Aurivillius-phase Bi<sub>2</sub>W<sub>2</sub>O<sub>9</sub> (space group Pbcn), nitrogen substituting for oxygen (N<sub>O</sub>), 8d: 0.09, 0.47, 0.99 by HSE06 -> (3+/2+) thermodynamic transition level above the valence band edge 0.78 eV, (3+/2+) thermodynamic transition level below the conduction band edge 2.79 eV
potassium antimonide KSb (space group P2<sub>1</sub>/c), carbon substituting for antimony (C<sub>Sb</sub>), 4e (0.32, 0.6, 0.29) by HSE06 -> (+/0) thermodynamic transition level above the valence band edge 0.40 eV, (+/0) thermodynamic transition level below the conduction band edge 0.83 eV, (0/−) thermodynamic transition level above the valence band edge 1.09 eV, (0/−) thermodynamic transition level below the conduction band edge 0.14 eV
magnesium mercury selenide Mg<sub>3</sub>HgSe<sub>4</sub> (space group P-43m), aluminum substituting for magnesium (Al<sub>Mg</sub>) by r2SCAN+rVV10 with HSE06 band edges -> (+/0) thermodynamic transition level above the valence band edge 2.30 eV, (+/0) thermodynamic transition level below the conduction band edge 0.03 eV
Ruddlesden–Popper NaNdTiO<sub>4</sub> (space group P4/nmm), magnesium substituting for neodymium (Mg<sub>Nd</sub>) by HSE06 (remark: further charges may be stable; The perfect crystal gains by a distortion that a defect or a carrier set off in another calculation, so it is probably unstable at 0 K, and these numbers are for the undistorted form; 4f levels left out) -> (0/−) thermodynamic transition level above the valence band edge 1.15 eV, (0/−) thermodynamic transition level below the conduction band edge 3.13 eV
Si-I, carbon-phosphorus pair (C<sub>i</sub>–P<sub>Si</sub>) by r2SCAN -> (+/0) thermodynamic transition level above the valence band edge 0.04 eV, (0/−) thermodynamic transition level above the valence band edge 0.46 eV
Y<sub>3</sub>CuGeS<sub>7</sub> (space group P6<sub>3</sub>), nitrogen substituting for sulfur (N<sub>S</sub>), 2b position, fractional coordinates 1/3, 2/3, 0.79 by DD-RSH-CAM (remark: further charges may be stable) -> (0/−) thermodynamic transition level above the valence band edge 1.37 eV, (0/−) thermodynamic transition level below the conduction band edge 1.90 eV
zinc tin antimonide ZnSnSb<sub>2</sub> (space group I-42d), lithium substituting for zinc (Li<sub>Zn</sub>) by HSE06 -> (0/−) thermodynamic transition level above the valence band edge 0.02 eV, (0/−) thermodynamic transition level below the conduction band edge 0.56 eV
sodium tantalum oxide NaTa<sub>3</sub>O<sub>8</sub> (space group Ibam), magnesium substituting for sodium (Mg<sub>Na</sub>) by r2SCAN with HSE06 band edges -> (+/0) thermodynamic transition level above the valence band edge 4.22 eV, (+/0) thermodynamic transition level below the conduction band edge 0.01 eV
YPS<sub>4</sub> (space group I4<sub>1</sub>/acd), sulfur vacancy (V<sub>S</sub>), Wyckoff site 32g, x = 0.09, y = 0.11, z = 0.0 by DD-RSH-CAM (remark: further charges may be stable) -> (2+/+) thermodynamic transition level above the valence band edge 1.04 eV, (2+/+) thermodynamic transition level below the conduction band edge 2.71 eV, (+/0) thermodynamic transition level above the valence band edge 1.39 eV, (+/0) thermodynamic transition level below the conduction band edge 2.36 eV
ZnAlON (space group Pmc2<sub>1</sub>), magnesium substituting for aluminum (Mg<sub>Al</sub>) by HSE06 (remark: further charges may be stable) -> (0/−) thermodynamic transition level above the valence band edge 0.67 eV, (0/−) thermodynamic transition level below the conduction band edge 2.77 eV
Ba-Mg-Bi compound Ba<sub>2</sub>MgBi<sub>2</sub> (space group Cmc2<sub>1</sub>), barium self-interstitial (Ba<sub>i</sub>) by DD-RSH-CAM (remark: further charges may be stable) -> (2+/+) thermodynamic transition level above the valence band edge 1.02 eV, (2+/+) thermodynamic transition level below the conduction band edge 0.03 eV, (+/0) thermodynamic transition level above the valence band edge 1.06 eV, (+/0) thermodynamic transition level below the conduction band edge 0.00 eV
BaBi<sub>2</sub>B<sub>4</sub>O<sub>10</sub> (space group P2<sub>1</sub>/c), tin substituting for bismuth (Sn<sub>Bi</sub>), 4e (0.27, 0.65, 0.63) by DD-RSH-CAM -> (+/0) thermodynamic transition level above the valence band edge 2.87 eV, (+/0) thermodynamic transition level below the conduction band edge 3.01 eV, (0/−) thermodynamic transition level above the valence band edge 3.11 eV, (0/−) thermodynamic transition level below the conduction band edge 2.77 eV